Calculated properties

Lu,Ta-codoped polar orthorhombic HfO₂ (Pca2₁) with 12.5% Lu and 12.5% Ta on the cation sites, stress-free, one quasi-random Hf24Lu4Ta4O64 cell, uniform polarization reversal with the polar and spacer layers swapping roles; DFT-r2SCAN (remark: the same calculation in r2SCAN+rVV10 missed its lab check; another path to the same state is lower; real films switch at far lower fields); intrinsic switching field from the maximum slope of the energy path, forward 14.9 MV/cm; homogeneous-switching coercive field from the path's steepest slope, backward 20.4 MV/cm